Calculated properties

compound	space group	system	theory	result
α-gallium(III) nitride	-	Ca-Al pair (CaGa–AlGa), charge +1, spin 1, about C1 symmetry, nucleus: Ga with 4 N at 1.92 to 1.96 Å, 1.96 Å from the atom with the most spin, mean of 2 alike	DD-PBE0 on HSE06 geometries	C_Q(⁶⁹Ga) 20.6 MHz; local spin population from Voronoi analysis -0.007 electrons
beta-Ga2O3	C2/m	Pt on Ga's site, charge 0, spin 1/2, on the Ga site with 6 O at a mean 2.00 Å, about C1 symmetry, nucleus: Ga with 6 O at 1.93 to 2.13 Å, 3.13 Å from the atom with the most spin	HSE06	C_Q(⁶⁹Ga) 16.3 MHz; asymmetry of the EFG tensor 0.46; local spin population from Voronoi analysis -0.001 electrons; net s-electron spin within the atom's projector augmented-wave sphere -0.001 electrons; p-orbital spin population in the atom's PAW sphere -0.001 electrons